First-principles data

crystal; symmetry; case; method; remark; result; observed
GaZr; #62; -; revTPSS; -; density of states N(E) averaged over approximately EF ± 0.2 eV 0.544 states/eV per atom; -
CoPd; R-3m; -; DFT (PBE); -; "density of states N(E) averaged over approximately EF ± 0.2 eV 1.165 states/eV per atom; average vF 3.389 10⁵ m/s; spin polarization ratio near the Fermi energy -75.61 %; max. atomic spin moment ms 1.924 μ_B"; CoPd (phase not stated): ordered moment 2 μB (for Co, neutron diffraction)
Si₂TiZr; #31; uniaxial [010] strain of -4.5%; DFT (LDA); doubtful: the average over energy may be far from the value at the Fermi level itself, and can even change the other way; density of states N(E) averaged over approximately EF ± 0.2 eV 0.306 states/eV per atom; -
BiNbO₆Sr₂; #123; same cell size and shape as Ba₂BiNbO₆; DFT (PBE); -; density of states N(E) averaged over approximately EF ± 0.2 eV 0.117 states/eV per atom; -